wurtzite aluminum nitride [P6_3mc], defect pair of Be substituting for Al and a vacant Al site, charge -1, spin 3/2, about Cs symmetry, nucleus: Al with 4 N at 1.87 to 1.91 Å, 1.87 Å from the atom with the most spin, mean of 2 alike / PBEsol on HSE06 geometries (remark: a state with opposed spins is lower; the ground state is unsure; the sign means little, as η is near 1) / e²qQ/h of ²⁷Al: 4.66 MHz
α-aluminum oxide [R-3c], defect pair of C substituting for O and Ga substituting for Al, charge -1, spin 1/2, about C1 symmetry, nucleus: Al with 5 O at 1.85 to 2.10 Å and 1 C at 1.98 Å, 1.98 Å from the atom with the most spin / DD-PBE0 on HSE06 geometries / e²qQ/h of ²⁷Al: -11.2 MHz / local spin population from Voronoi analysis: 0.027 electrons